Computed values

Formula & Symmetry & Method & Energy per atom referenced to the F-43m structure [meV per atom] \\
\hline
ZnNiAs & P4/nmm & RPA@r2SCAN & -16.58 \\
GaNiTa & Cmcm & RPA@r2SCAN & 49.11 \\